First-principles data

Q: What does optB88-vdW give for the (100) face of monoclinic Ti$_2$TaAl$_9$ intermetallic in C2/m, No. 12 (film 6.8 angstroms in thickness)?
A: The work function Φ is 4.37 eV.

Q: What does r2SCAN+D3(BJ)-ATM+SOC give for the (100) face of orthorhombic CaPtAl intermetallic in Pnma, No. 62 (film 10.6 angstroms in thickness)?
A: The work function Φ is 4.08 eV.

Q: What does hybrid DFT (HSE06) give for the (010) face of orthorhombic YPdGa$_2$ intermetallic in Cmcm, No. 63 (film 5.0 angstroms in thickness)?
A: The work function Φ is 3.43 eV.

Q: What does DFT (r2SCAN) give for the (10$\bar{1}$0) face of hexagonal Ti$_5$Ta intermetallic in P$\bar{6}$2m, No. 189 (film 13.0 angstroms in thickness)?
A: The work function Φ is 3.21 eV.

Q: What does hybrid DFT (HSE06) give for the (110) face of cubic TiNb intermetallic in Pm$\bar{3}$m, No. 221 (film 9.1 angstroms in thickness)?
A: The work function Φ is 4.77 eV.

Q: What does PBEsol+D3 give for the (100) surface of AuSnSb2 in Cmmm (11.8 Å film)?
A: The work function Φ is 4.14 eV.

Task: estimate the DFT-PBEsol result for a (0001)-oriented film of Rh$_2$Ni$_3$ intermetallic (~10 Å thick ({111} of the parent cubic lattice), outermost Ni replaced by Cu).
Answer: work function Φ 5.10 eV

Q: What does DFT (r2SCAN) give for the (10-10) surface of Ti3ZnN in P63/mmc (9.8 Å film)?
A: The work function Φ is 4.38 eV.

Task: estimate the HSE12s+SOC result for the (010) face of orthorhombic yttrium tantalum nitride (YTaN$_2$) in Pnma, No. 62 (film 6.4 angstroms in thickness).
Answer: work function Φ 3.34 eV

Q: What does DFT-PBEsol give for the (11$\bar{2}$0) face of rhombohedral titanium silver telluride (Ti$_3$AgTe$_6$) in R$\bar{3}$, No. 148 (film 6.6 angstroms in thickness)?
A: The work function Φ is 4.82 eV.

Q: What does hybrid DFT (HSE06) give for the (001) surface of V4Rh in C2/m (7.9 Å film)?
A: The work function Φ is 3.89 eV.

Q: What does hybrid DFT (HSE06) give for the (10$\bar{1}$0) face of trigonal Mg$_2$Pd$_3$Sn intermetallic in P$\bar{3}$m1, No. 164 (film 11.7 angstroms in thickness)?
A: The work function Φ is 3.63 eV.